First-principles data

r2SCAN0 gives Ca2HfO4 (space group #55) a computed minimum direct band gap of 6.58 eV, a D_calc of 5.89 g/cm3 and a ΔE vs. competing phases of 2 meV/atom. GGA-PBEsol gives Sc3PbS (space group #63) a resistivity of a square wire of width 8 nm at 300 K of 44.9 μΩ cm.